DFT results

When MoO3 (Cmcm) is calculated with r2SCAN+rVV10, the wavenumber of the softest optical phonon is 94 cm^-1 and the highest Γ-point phonon frequency including LO–TO splitting is 1000 cm^-1. When PdSnS (Pca2_1, #29) is calculated with r2SCAN+rVV10, the wavenumber of the softest optical phonon is 86 cm^-1 and the highest Γ-point phonon frequency including LO–TO splitting is 322 cm^-1.